Computed values

DFT-HSE06 gives As on Ge's site next to P on Ge's site in diamond-cubic Ge (space group Fd-3m) (at the measured lattice, charge 0, C3v symmetry) a mean distance from P to 3 Ge neighbours (for the defect's P, 64-site cell, one k-point) of 2.334 Å.